r2SCAN+rVV10 with HSE06 band edges gives a Sr(10-11) (P63/mmc) contact on CaO(100) (Fm-3m) (remark: this method failed a lab check: a barrier's change between two metals on one substrate) an n-type Schottky barrier of 0.905 eV and a p-type Schottky barrier of 4.41 eV.
r2SCAN+rVV10 with HSE06 band edges predicts that a Zn(0001) (P63/mmc) contact on ZnS(110) (F-43m), coincidence cell 4 (remark: this method failed a lab check: a barrier's change between two metals on one substrate) has an n-type Schottky barrier of 1.47 eV and a p-type Schottky barrier of 1.93 eV.
r2SCAN+rVV10 with HSE06 band edges gives a Ti5Te4(110) (I4/m) contact on SnO2(101) (P42/mnm) (remark: this method failed a lab check: a barrier's change between two metals on one substrate) an n-type Schottky barrier of -0.276 eV and a p-type Schottky barrier of 3.13 eV.
r2SCAN+rVV10 with HSE06 band edges gives a Ni3Si(100) (Pm-3m) contact on SrTiO3(100) (Pm-3m) (remark: this method failed a lab check: a barrier's change between two metals on one substrate) an n-type Schottky barrier of 0.435 eV and a p-type Schottky barrier of 2.90 eV.
r2SCAN+rVV10 with HSE06 band edges gives Fm-3m Al(100) on Fm-3m CaSe(100) (remark: this method failed a lab check: a barrier's change between two metals on one substrate) an n-type Schottky barrier of 1.14 eV and a p-type Schottky barrier of 1.71 eV.
r2SCAN+rVV10 with HSE06 band edges gives Fm-3m Co2MnSn(111) on F-43m ZnS(111)A (remark: this method failed a lab check: a barrier's change between two metals on one substrate) an n-type Schottky barrier of 1.44 eV and a p-type Schottky barrier of 1.97 eV.
r2SCAN+rVV10 with HSE06 band edges gives a Ru(10-11) (P63/mmc) contact on C(100) (Fd-3m) (remark: this method failed a lab check: a barrier's change between two metals on one substrate) an n-type Schottky barrier of 4.37 eV and a p-type Schottky barrier of 0.935 eV.
r2SCAN+rVV10 with HSE06 band edges gives a Mo2N(100) (I41/amd) contact on SrHfO3(010) (Pnma), coincidence cell 3 (remark: this method failed a lab check: a barrier's change between two metals on one substrate) an n-type Schottky barrier of 1.93 eV and a p-type Schottky barrier of 3.81 eV.
r2SCAN+rVV10 with HSE06 band edges predicts that Pm-3m TiRu(100) on P42/mnm SnO2(100), fit 2 (remark: this method failed a lab check: a barrier's change between two metals on one substrate) has an n-type Schottky barrier of -0.483 eV and a p-type Schottky barrier of 3.34 eV.
r2SCAN with HSE06 band edges gives an Er/CdS(000-1) stack (remark: this method failed a lab check: a barrier's change between two contacts on one III–V crystal; this method failed a lab check: a barrier's change between two nitrides or other such compounds on Si or Ge; 4f levels left out) an n-type Schottky barrier of 0.489 eV and a p-type Schottky barrier of 1.67 eV.
r2SCAN+rVV10 with HSE06 band edges gives Fm-3m Al(100) on I41/amd ZrSiO4(110) (remark: this method failed a lab check: a barrier's change between two metals on one substrate) an n-type Schottky barrier of 1.27 eV and a p-type Schottky barrier of 5.22 eV.
r2SCAN with hybrid band edges predicts that a-Ti2Y2O7 in contact with 4H-SiC (remark: a learned potential made the glass; this method failed a lab check: barrier for electrons) has a barrier height for electrons going from 4H-SiC to Ti2Y2O7 of -0.299 eV.
r2SCAN with HSE06 band edges gives a PdSi/Si(100) stack an n-type Schottky barrier of 0.624 eV and a p-type Schottky barrier of 0.495 eV.
r2SCAN with HSE06 band edges gives a Zr/CdS(0001) stack (remark: this method failed a lab check: a barrier's change between two contacts on one III–V crystal; this method failed a lab check: a barrier's change between two nitrides or other such compounds on Si or Ge) an n-type Schottky barrier of -0.503 eV and a p-type Schottky barrier of 2.67 eV.
r2SCAN+rVV10 with HSE06 band edges gives a Na(110) (Im-3m) contact on Ge(110) (Fd-3m), coincidence cell 2 (remark: this method failed a lab check: a barrier's change between two metals on one substrate) an n-type Schottky barrier of 0.794 eV and a p-type Schottky barrier of -0.123 eV.
r2SCAN+rVV10 with HSE06 band edges gives 1L Sb2Te3 on a TiN(100) electrode (remark: this method failed a lab check: a barrier's change between two contacts, against spectra) an n-type Schottky barrier of -0.445 eV and a p-type Schottky barrier of 1.18 eV.
r2SCAN+rVV10 with HSE06 band edges gives a Mo2N(100) (I41/amd) contact on MgTe(10-10) (P63mc) (remark: this method failed a lab check: a barrier's change between two metals on one substrate) an n-type Schottky barrier of 1.17 eV and a p-type Schottky barrier of 1.94 eV.
r2SCAN with HSE06 band edges gives Yb on SiGe(001) an n-type Schottky barrier of 0.265 eV and a p-type Schottky barrier of 0.769 eV.
r2SCAN+rVV10 with HSE06 band edges gives a Mo2C(010) (Pbcn) contact on La2Si2O7(001) (P21/c) (remark: this method failed a lab check: a barrier's change between two metals on one substrate) an n-type Schottky barrier of 2.96 eV and a p-type Schottky barrier of 3.99 eV.
r2SCAN+rVV10 with HSE06 band edges predicts that a MgAu(100) (Pm-3m) contact on MgSiN2(100) (Pna21) (remark: this method failed a lab check: a barrier's change between two metals on one substrate) has an n-type Schottky barrier of 2.83 eV and a p-type Schottky barrier of 2.76 eV.
r2SCAN+rVV10 with HSE06 band edges predicts that I4/mmm In(110) on Pnma CaMnO3(010) (remark: this method failed a lab check: a barrier's change between two metals on one substrate) has an n-type Schottky barrier of -0.275 eV and a p-type Schottky barrier of 2.19 eV.
r2SCAN+rVV10 with HSE06 band edges predicts that the polar orthorhombic hafnia-type ZrO2(210)–Rh(111) interface has an n-type Schottky barrier of 2.53 eV.
r2SCAN+rVV10 with HSE06 band edges gives a TiIr3(111) (Pm-3m) contact on SrSb2O6(11-20) (P-31m) (remark: this method failed a lab check: a barrier's change between two metals on one substrate) an n-type Schottky barrier of 0.707 eV and a p-type Schottky barrier of 4.15 eV.
r2SCAN with HSE06 band edges gives a Ho/BeTe(110) stack (remark: this method failed a lab check: a barrier's change between two contacts on one III–V crystal; this method failed a lab check: a barrier's change between two nitrides or other such compounds on Si or Ge; 4f levels left out) an n-type Schottky barrier of 0.871 eV and a p-type Schottky barrier of 1.54 eV.